clean TiN(100) surface, reaction Ru(EtCp)2 → Ru(EtCp)* + EtCp* (Ru(EtCp)2 = bis(ethylcyclopentadienyl)ruthenium), 1.16 nm² of surface per supercell | r2SCAN+rVV10 (remark: this method missed its lab check on barriers; a structure isn't fully relaxed) | ΔETS (vs. separated reactants): 1.11 eV
InP (F-43m) with Si on 1.56% of the P sites (3.1×10²⁰ cm⁻³), periodic array of neutral dopants, at the undoped r2SCAN+rVV10 lattice, no spin-orbit coupling | r2SCAN (remark: not checked against measurements) | Fermi level position below the valence band maximum: 0.103 eV | distance of the Fermi level below the bottom of the conduction band: 1.116 eV
m-ZrO2(-111) fluorinated to 18.0 F per nm², reaction Zr* + 4 F* + Hhfac(g) → Zr vacancy + ZrF3(hfac)(g) + HF(g) at a top Zr atom (originally bonded to already come out onto the surface, 6.4 Å from its site, and has 6 F), rebuilt surface structure, A_cell = 1.33 nm² | HSE06-D3(BJ)//r2SCAN+rVV10 (remark: r2SCAN+rVV10 missed its lab check on which materials etch; the surface has many rebuilt forms, and lower ones may exist; the surface is metastable, as it has a lower form) | energy of the overall reaction per atom removed: 2.39 eV
the gas-phase ion-pair formation e⁻ + GaH(NMe2) → Ga(NMe2)⁺ + H⁻ + e⁻ | CCSD(T)//ωB97X-D3(BJ) (remark: not checked against measurements) | 0 K thermochemical limit for the reaction: 8.11 eV
Ru(C6H6)/Ru(0001) | rev-vdW-DF2 | q_Bader(ads): 0.21 e | work function shift on adsorption at 1 adsorbate per 1.02 nm²: -1.20 eV | highest unscaled harmonic adsorbate frequency ω_max: 3112 cm^-1
ferroelectric lithium metatantalate (space group R3c, #161), substitutional Zn on the Li site | DD-RSH-CAM (remark: a further charge may be stable; this method missed its lab check) | maximum stable charge state, q_max: 1 e | lowest stable defect charge state: 0.00 e
P42/nmc-phase Hf0.5Zr0.5O2 with 3.12% La and 3.12% Gd cation substitution, compensated by vacancies on 1.56% of the O sites, zero stress, one Hf15Zr15LaGdO63 special quasirandom structure (SQS) | r2SCAN+rVV10 (remark: the tetragonal cell is distorted, and is tetragonal only on average; the cell is held, and may deform if free) | ⟨Z*⟩ of La: 4.17 e | ⟨Z*⟩ of Hf: 5.25 e | ⟨Z*⟩ of Zr: 5.35 e | ⟨Z*⟩ of Gd: 4.07 e | ⟨Z*⟩ of O: -2.66 e
amorphous InGaZnO_x (In/Ga/Zn molar ratio 1/4/1), Ga atom (with a share of the trapped electrons; neighbours O at 1.82, 1.88 and 1.91 Å; nearest metal Ga at 2.63 Å; 1.57 Å from the defect) at an O vacancy (charge 0; the missing O was bonded to 1 In and 2 Ga; nearest metals Ga at 1.6 Å, Ga at 1.7 Å, In at 2.0 Å, Ga at 3.0 Å and Ga at 3.3 Å) | r2SCAN (remark: such values missed their lab check; a learned potential made the glass; the sign means little, as η is near 1) | ⁷¹Ga quadrupolar coupling constant C_Q: 15.4 MHz | quadrupole asymmetry parameter η: 1
amorphous HfO2 with 6.7 OH per nm², reaction C5HF6O2* + H* → Hhfac at a full inhibitor layer of hexafluoroacetylacetone (enol) (bound by Hhfac + OH* → C5HO2F6* + H2O; 2.5 per nm²), 1.19 nm² cell | transition-state theory on r2SCAN+rVV10 (remark: this method missed its lab check on layers' densities and losses; one patch of a glass that a learned potential made) | log10 k in s⁻¹ for the product desorption step at 250 °C: 13.0
gas-phase electron-impact dissociative ionization e + W(PF3)2 → W(PF3)⁺ + PF3 + 2e | r2SCAN-D4//ωB97X-D3(BJ) (remark: not checked against measurements) | 0 K thermochemical limit for the reaction: 8.77 eV
InGaZnO4 (indium gallium zinc oxide) (space group P2/m, #10), O interstitial next to substitutional Si on the Ga site, cation-ordered structure, lowest-energy configuration for each charge state | DD-r2SCAN (remark: the pair may not be bound; not checked against measurements) | relaxation volume of the defect with charge +2, electron chemical potential at the VBM: 10.3 Å3 | relaxation volume at charge +2, Fermi level at the bottom of the conduction band: 17.6 Å3
IrSi (iridium monosilicide) (space group Pnma, #62), C at an interstitial site, energetically preferred site, C with 3 Ir and 2 Si neighbors, CH4 as the C source, H2 released | r2SCAN+rVV10 on rescaled r2SCAN geometries (remark: not checked against measurements) | energy of solution ΔE_sol (ZPE not included): 3.79 eV | zero-point-corrected dissolution energy (zero-point term from r²SCAN): 3.23 eV
wurtzite CdSe, 180° domain wall, (21-30) wall plane, IDB* model, kink interval 2½ cells, step mechanism: kink motion, biaxial strain (in the plane perpendicular to the polarization axis): -3% | r2SCAN+rVV10 (remark: this method missed its lab check) | wall-normal expansion: 14 pm
6-cation-layer unsupported (112) slab of anatase TiO2 (space group I41/amd), after adsorption of 2 H2O per 29 Å² on each of the two surfaces | r2SCAN+rVV10 (remark: this method missed its lab check) | surface energy per unit area (mean of both faces, relative to the crystal and free H2O at 0 K): -0.3 J/m² | E_ads per H2O on the clean slab (negative if exothermic): -1.347 eV
(Gd, Nb) co-doped monoclinic ZrO2 (P21/c) with 3.12% Gd and 3.12% Nb on the cation sites, zero stress, one Zr30GdNbO64 special quasirandom structure (SQS) | r2SCAN+rVV10 (remark: not checked against measurements) | relative energy with respect to the ferroelectric Pca2_1 phase: -30.0 meV per formula unit
second intermediate in the aqueous cleavage of the Si-O bond of Si(OSiH3)F2-OSiH3 (a cluster model of SiO2) by NH2OH (by its O), 3 further explicit waters, etchant at 1 mol/L, associative path; at this point: adduct | B3LYP-D4/C-PCM | d(Si–O) for the bond to the leaving group: 1.732 Å